Calculated properties

barium vanadium nitride (Ba2VN3) (P-1) by r2SCAN+rVV10 => volumetric mass density 5.54 g/cm^3, formation energy with respect to competing phases 60 meV atom⁻¹, crystal binding energy relative to isolated atoms 5.27 eV atom⁻¹
H3OF (Cc) by r2SCAN+rVV10 => volumetric mass density 1.44 g/cm^3, crystal binding energy relative to isolated atoms 3.48 eV atom⁻¹
ScRb3OF4 (Immm) by DFT (r2SCAN) => volumetric mass density 3.91 g/cm^3, crystal binding energy relative to isolated atoms 4.65 eV atom⁻¹
CaSO4 (I41/amd) by DFT (r2SCAN) => volumetric mass density 3.05 g/cm^3, formation energy with respect to competing phases 16 meV atom⁻¹, crystal binding energy relative to isolated atoms 5.11 eV atom⁻¹; vs experimental value: CaSO4 (Cmcm): cohesive energy 2887.8 kJ/mol (298 K, standard enthalpy of atomisation); CaSO4 (anhydrite, Cmcm): density 2.963 g/cm³ (single crystal, 298 K)
Na5SiP3O12 (R-3) by DFT (PBEsol) => volumetric mass density 2.92 g/cm^3
barium copper scandium sulfide (BaCuScS3) (Cmcm) by r2SCAN+rVV10 => volumetric mass density 4.50 g/cm^3, formation energy with respect to competing phases -76 meV atom⁻¹, crystal binding energy relative to isolated atoms 5.22 eV atom⁻¹
rhombohedral lead scandium niobate (R3m) by r2SCAN+rVV10 => volumetric mass density 7.91 g/cm^3, formation energy with respect to competing phases 4 meV atom⁻¹, crystal binding energy relative to isolated atoms 6.00 eV atom⁻¹
calcium gold chloride (CaAuCl3) (P2/m) by r2SCAN+rVV10 => volumetric mass density 3.99 g/cm^3, formation energy with respect to competing phases 119 meV atom⁻¹, crystal binding energy relative to isolated atoms 3.68 eV atom⁻¹
Li4CeGe2 (R-3m) by r2SCAN+rVV10 => volumetric mass density 4.06 g/cm^3, formation energy with respect to competing phases 13 meV atom⁻¹, crystal binding energy relative to isolated atoms 3.22 eV atom⁻¹
titanium disulfide (R-3m) by r2SCAN+rVV10 => volumetric mass density 2.93 g/cm^3, formation energy with respect to competing phases 27 meV atom⁻¹, crystal binding energy relative to isolated atoms 5.18 eV atom⁻¹; vs experimental value: TiS2 (CdI2 type, P-3m1): cohesive energy 326.2 kcal/mol; TiS2 (P-3m1): density 3.21 g/cm³ (polycrystal)
YAl2AsSe6 (Pc) by r2SCAN+rVV10 => volumetric mass density 4.32 g/cm^3, formation energy with respect to competing phases 40 meV atom⁻¹, crystal binding energy relative to isolated atoms 4.15 eV atom⁻¹
CaPdGe3 (I4mm) by DFT (PBEsol) => volumetric mass density 6.21 g/cm^3, total DOS at the Fermi energy 0.34 per eV per atom
Ta2AuBe2 intermetallic (Immm) by DFT (r2SCAN) => volumetric mass density 14.18 g/cm^3, formation energy with respect to competing phases 45 meV atom⁻¹, crystal binding energy relative to isolated atoms 5.58 eV atom⁻¹, total DOS at the Fermi energy 0.42 per eV per atom
RbPt2B (P4/mmm) by DFT (PBEsol) => volumetric mass density 8.79 g/cm^3, total DOS at the Fermi energy 0.29 per eV per atom
Pb2Bi2HgTe5 (P-3m1) by DFT (r2SCAN) => volumetric mass density 7.65 g/cm^3, formation energy with respect to competing phases 24 meV atom⁻¹, crystal binding energy relative to isolated atoms 2.51 eV atom⁻¹
Sb2SeS2 (P21/m) by DFT (PBEsol) => volumetric mass density 5.09 g/cm^3
KGeClF2 (P2_1/m) by DFT (r2SCAN) => volumetric mass density 2.76 g/cm^3, formation energy with respect to competing phases 52 meV atom⁻¹, crystal binding energy relative to isolated atoms 3.80 eV atom⁻¹
AgCs2GeBr4Cl2 (I4/mmm), NM calculation by r2SCAN+rVV10 => volumetric mass density 4.64 g/cm^3, crystal binding energy relative to isolated atoms 3.05 eV atom⁻¹, total DOS at the Fermi energy 0.125 per eV per atom
Tl3SbTe3 (P1) by r2SCAN+rVV10 => volumetric mass density 7.67 g/cm^3, formation energy with respect to competing phases 45 meV atom⁻¹, crystal binding energy relative to isolated atoms 2.73 eV atom⁻¹
sodium strontium arsenide (NaSrAs) (P-62m) by DFT (r2SCAN) => volumetric mass density 3.80 g/cm^3, formation energy with respect to competing phases -74 meV atom⁻¹, crystal binding energy relative to isolated atoms 2.98 eV atom⁻¹
Ag2TlSb (P-6m2) by DFT (r2SCAN) => volumetric mass density 9.30 g/cm^3, formation energy with respect to competing phases 105 meV atom⁻¹, crystal binding energy relative to isolated atoms 2.50 eV atom⁻¹, total DOS at the Fermi energy 0.40 per eV per atom
Ta4GeP (P4/mcc) by DFT (r2SCAN) => volumetric mass density 14.25 g/cm^3, formation energy with respect to competing phases 87 meV atom⁻¹, crystal binding energy relative to isolated atoms 7.04 eV atom⁻¹, total DOS at the Fermi energy 0.52 per eV per atom
MgHgIn intermetallic (Pnma) by DFT (r2SCAN) => volumetric mass density 8.14 g/cm^3, crystal binding energy relative to isolated atoms 1.64 eV atom⁻¹, total DOS at the Fermi energy 0.36 per eV per atom
rubidium cadmium fluoride (Pm-3m) by r2SCAN+rVV10 => volumetric mass density 5.00 g/cm^3, formation energy with respect to competing phases -12 meV atom⁻¹, crystal binding energy relative to isolated atoms 3.71 eV atom⁻¹; vs experimental value: density 4.971 g/cm³ (perovskite (cubic), 298 K, X-ray)